First-principles data

Crystal; Symmetry; System; Functional; Remark; Surface energy γ [J m-2]
orthorhombic ZnHf3N; Cmcm, orthorhombic; (130) facet; r2SCAN; -; 1.9
cubic Sn2K2O3; I213, cubic; (310) facet; r2SCAN+rVV10; may be polar; 0.7
triclinic Sn3InCu8S12; P1, triclinic; (101) facet; r2SCAN; -; 0.4
orthorhombic ZrBa2O3; Immm, orthorhombic; (100) facet; r2SCAN+rVV10; -; 0.8
orthorhombic AgLa2Se; Cmcm, orthorhombic; (010) facet; r2SCAN; -; 0.6
tetragonal Si2BAs; I-42d, tetragonal; (101) facet; r2SCAN; -; 1.6
rhombohedral Pd15P2; R-3, rhombohedral; (21-31) facet; r2SCAN; -; 1.5
trigonal Ga4Ru3Mn2; P-3m1, trigonal; (11-20) facet; r2SCAN; -; 1.5
ZrCoNi; Imma; (001) surface; r2SCAN; -; 2.2
Ba2ZnTeO6; Fm-3m; (311) surface; r2SCAN; -; 1.2
monoclinic TmSb15Br48; Cm, monoclinic; (100) facet; r2SCAN+rVV10; -; 0.2
hexagonal Ga4LaSr; P6/mmm, hexagonal; (11-24) facet; r2SCAN; -; 1.1
tetragonal Pd2YSi2; I4/mmm, tetragonal; (103) facet; r2SCAN; -; 1.4
triclinic LaNi4As3O12; P1, triclinic; (010) facet; r2SCAN+U+rVV10; -; 1.0
monoclinic MoCa2O5; C2, monoclinic; (110) facet; r2SCAN; may be polar; 0.6
monoclinic LaSb3Se6; P21/m, monoclinic; (10-1) facet; r2SCAN; -; 0.1
tetragonal CuAg3La20S32; I-4, tetragonal; (100) facet; r2SCAN; -; 0.9
hexagonal Ni4ThB; P6/mmm, hexagonal; (10-12) facet, ISPIN = 1; r2SCAN; -; 2.0
Zr2O; P312; (11-23) surface; PBEsol; -; 1.9
Li2Ba2HfS5; C2/m; (10-1) surface; r2SCAN; -; 0.4
NaRhSe2; R-3m; (10-14) surface; r2SCAN+rVV10; -; 0.7
tetragonal Cd2Hg2MgSe5; I-4m2, tetragonal; (100) facet; r2SCAN+rVV10; -; 0.4
monoclinic CdAg2SiTeS3; Cm, monoclinic; (111) facet; r2SCAN+rVV10; -; 0.5
ScRhO3; P21/c; (012) surface; r2SCAN; may be polar; 2.1